formula	space group	case	method	remark	surface formation energy [J m-2]
YNi2Cu4	I4/mmm	(1 0 1) surface plane, 7.6 Å film	mBEEF	doubtful: it includes the strain energy of another functional's geometry	1.6
Sc3BiTe2	I4/mmm	(1 1 0) surface plane, 11.7 Å film	r²SCAN+SOC	doubtful: it includes the strain energy of another functional's geometry	0.3
Pt3Ag	R-3m	(11-20) surface plane, 8.3 Å film	PET-OMat-S (machine-learned potential)	-	1.7
AgCl	P42/mnm	(1 1 0) surface plane, 12.5 Å film	OFR2	doubtful: it includes the strain energy of another functional's geometry	0.1
HfZr3NbN5	I4mm	(1 1 0) surface plane, 4.5 Å film	DFT-r2SCAN	-	1.5
Ga3Al2NP4	Cm	(010) surface, 5.6 Å film	r²SCAN+D3(BJ)	doubtful: it includes the strain energy of another functional's geometry	1.1
NiCu2Al	I-4m2	(1 0 0) surface plane, 3.6 Å film	WC	doubtful: it includes the strain energy of another functional's geometry	1.9
MgPdAu6	Fmmm	(110) surface, 11.7 Å film	DFT-PBEsol	-	1.1
Mo4BSi	P4/mcc	(1 0 1) surface plane, 9.2 Å film	optB88-vdW	doubtful: it includes the strain energy of another functional's geometry	2.6
Y4BiTe3	I4/mmm	(100) surface, 12.2 Å film	HSE12s	doubtful: it includes the strain energy of another functional's geometry	0.4
TiPd4Al3	R-3m	(11-20) surface, 10.9 Å film	EAM (force field)	-	1.3
Sn4GeTe5	R-3m	(11-20) surface, 4.4 Å film	PET-MAD-S 1.6 (machine-learned potential)	-	0.2
Sr6RhGa2	P-62m	(10-10) surface plane, 15.3 Å film	r²SCAN+SOC	doubtful: it includes the strain energy of another functional's geometry	0.5
InAu2Sb	R-3m	(11-20) surface plane, 8.3 Å film	PET-OMAD-S (machine-learned potential)	-	0.5
Cd6SSe5	Cmmm	(100) surface, 8.4 Å film	DFT-HSE06	doubtful: it includes the strain energy of another functional's geometry	0.3
ordered MgS0.8Se0.2	I4/mmm	(1 0 0) surface plane, 5.6 Å film	DFT (LDA)	-	1.2
TiW3N4	Imm2	(1 0 0) surface plane, 4.3 Å film	DFT-HSE06	doubtful: it includes the strain energy of another functional's geometry	2.9
CoIn	P6/mmm	(10-10) surface, 10.4 Å film	DFT-HSE06	doubtful: it includes the strain energy of another functional's geometry	1.2
ZrNbSi	Pnma	(0 1 0) surface plane, 5.4 Å film	DFT-PBEsol	-	2.6
TiVMoCo	P4mm	(110) surface, 10.6 Å film	DFT (LDA)	doubtful: it includes the strain energy of another functional's geometry	2.7
Y2Rh2In	Immm	(0 1 0) surface plane, 8.7 Å film	vdW-DF3-opt1	doubtful: it includes the strain energy of another functional's geometry	1.7
NiAl2	Immm	(100) surface, 7.8 Å film	DFT-r2SCAN	doubtful: it includes the strain energy of another functional's geometry	1.6
BaPdZn2	R3m	(11-20) surface plane, 8.8 Å film	DFT-r2SCAN	-	0.8
RbBrF6	R-3m	(11-20) surface plane, 7.8 Å film	DFT-r2SCAN	-	0.1
Sr3SiCl2	Immm	(1 0 0) surface plane, 12.2 Å film	PET-MAD-S 1.6 (machine-learned potential)	-	0.4
Ru3PtGeSi3	P4mm	(1 1 0) surface plane, 6.3 Å film	DFT-r2SCAN	-	1.0
Ta5Fe	P4/mmm	(1 1 0) surface plane, 4.5 Å film	SevenNet-l3i5 (machine-learned potential)	-	1.7
CrCo3	I4/mmm	(1 0 0) surface plane, 5.2 Å film	MEAM (force field)	-	2.0
RhCu3Ga3	P63/m	(0001) surface plane, 4.1 Å film	DFT-PBEsol	-	1.3
FrMnBr3	P63/mmc	(10-10) surface, 13.2 Å film	DFT-PBEsol	not the ground state	0.1
Zr3Fe2Au	P4/mmm	(1 0 1) surface plane, 5.9 Å film	MACE-MPA-0 (machine-learned potential)	-	1.8
Ca3CuIn3Si2	P-62m	(10-10) surface plane, 12.5 Å film	DFT (LDA)	doubtful: it includes the strain energy of another functional's geometry	1.0